DFT results

Q: What does rev-vdW-DF2 give for the reaction Ru(chd)(CO)3* → Ru(cyclo[CH2CHCHCHCHCH])(CO)3* + H* on Ru(0001) precovered with 3.8 NH per nm² (1.59 nm² cell, chd: 1,3-cyclohexadiene)?
A: The C-H distance in the transition state (breaking bond) is 1.41 Å, the magnitude of the transition state's imaginary frequency (rigid slab) is 720 cm-1, the net Bader charge on the adsorbate in the transition state is -1.23 e and the zero-point correction to the forward barrier is -0.20 eV.

Q: What does rev-vdW-DF2 give for the H-transfer step from adsorbed CH3CHCHC(CH3)O to the Mo(110) surface, CH3CHCHC(CH3)O* → CH3CCHC(CH3)O* + H*?
A: The C-H distance in the transition state (breaking bond) is 1.46 Å, the magnitude of the transition state's imaginary frequency (rigid slab) is 811 cm-1, the net Bader charge on the adsorbate in the transition state is -1.61 e and the zero-point correction to the forward barrier is -0.10 eV.